First-principles data

r2SCAN meta-GGA run on CdMg2Se2Te in Cmc21 finished: modulus of elasticity in shear = 15 GPa, modulus of elasticity = 42 GPa
r²SCAN+rVV10 run on GeSb4S4 in P-3m1 finished: modulus of elasticity in shear = 20 GPa, modulus of elasticity = 50 GPa